At the PET-OMat-S (machine-learned potential) level, Ir8Ni (I4/mmm) shows a frequency of the lowest Γ-point optical mode (negative values denote imaginary frequencies) of 105.3 cm⁻¹.
At the PET-OMAD-S (machine-learned potential) level, Ga2Al2BP5 (R3m) shows a frequency of the lowest Γ-point optical mode (negative values denote imaginary frequencies) of 56.08 cm⁻¹.
According to PBEsol, HT-TiPtGe (Pnma) has a frequency of the lowest Γ-point optical mode (negative values denote imaginary frequencies) of 60.25 cm⁻¹.
According to SevenNet-0 (machine-learned potential), Al4ZrGeS10 (Amm2) has a frequency of the lowest Γ-point optical mode (negative values denote imaginary frequencies) of 29.16 cm⁻¹.